Computed values

At the r2SCAN molecular dynamics level, one impact of a neutral 50 eV Ar atom on amorphous SiO2 with 1.4 free OH per nm² (incident at 55° from the normal, on a line that passes 1.36 Å from O 3.6 Å below the top and 1.60 Å from O 4.2 Å below the top, slab at 0 K, at the moment of the greatest force on the projectile) (remark: one trajectory, not a mean; a learned potential made the glass) shows a force F exerted on the projectile of 37.9 eV/Å, a nearest-neighbour projectile–O separation dNN of 1.46 Å and a depth z of the projectile (z = 0 at the topmost host atom, z > 0 below) of 2.76 Å. According to r2SCAN molecular dynamics, one impact of a neutral 5 eV Cl atom on bare (110) face of W (incident along the normal, on a line that passes 0.87 Å from W at the top and 0.84 Å from W 2.1 Å below the top, slab at 0 K, at the moment of the greatest force on the projectile) (remark: one trajectory, not a mean) has a force F exerted on the projectile of 28.5 eV/Å, a nearest-neighbour projectile–W separation dNN of 1.76 Å and a depth z of the projectile (z = 0 at the topmost host atom, z > 0 below) of -1.46 Å. According to r2SCAN molecular dynamics, one impact of a neutral 75 eV Ar atom on Si(100)-(2×1), with one Br on each dimer atom (incident along the normal, aimed at a point 0.1 Å from the highest atom, which is Br, on a line that passes 0.10 Å from Br 2.1 Å above the top and 0.70 Å from Si at the top, slab at 0 K, at the moment of the greatest force on the projectile) (remark: one trajectory, not a mean) has a force F exerted on the projectile of 196.1 eV/Å, a nearest-neighbour projectile–Br separation dNN of 1.24 Å and a kinetic energy of the projectile of 7.77 eV. According to r2SCAN molecular dynamics, one impact of a neutral 25 eV Ar atom on GaN(0001), with three Cl for every four top Ga atoms (incident along the normal, aimed at a point 0.1 Å from the highest Ga atom, on a line that passes 1.78 Å from Cl 1.8 Å above the top and 1.85 Å from Cl 1.8 Å above the top, slab at 0 K, at the moment of the greatest force on the projectile) (remark: one trajectory, not a mean) has a force F exerted on the projectile of 26.6 eV/Å, a nearest-neighbour projectile–Ga separation dNN of 1.65 Å and a depth z of the projectile (z = 0 at the topmost host atom, z > 0 below) of -1.43 Å. At the r2SCAN molecular dynamics level, one impact of a neutral 25 eV Ar atom on bare MgO(100) (incident along the normal, on a line that passes 0.62 Å from O at the top and 1.48 Å from Mg at the top, slab at 0 K, at the moment of the greatest force on the projectile) (remark: one trajectory, not a mean) shows a force F exerted on the projectile of 22.0 eV/Å, a nearest-neighbour projectile–O separation dNN of 1.69 Å and a depth z of the projectile (z = 0 at the topmost host atom, z > 0 below) of -1.19 Å. According to r2SCAN molecular dynamics, one impact of a neutral 75 eV Ar atom on bare (110) face of Mo (incident along the normal, aimed at a point 0.1 Å from the highest Mo atom, on a line that passes 0.10 Å from Mo at the top and 1.47 Å from Mo 2.1 Å below the top, slab at 0 K, at the moment of the greatest force on the projectile) (remark: one trajectory, not a mean) has a force F exerted on the projectile of 204.2 eV/Å, a nearest-neighbour projectile–Mo separation dNN of 1.23 Å, a depth z of the projectile (z = 0 at the topmost host atom, z > 0 below) of -1.13 Å and a kinetic energy of the projectile of 9.43 eV.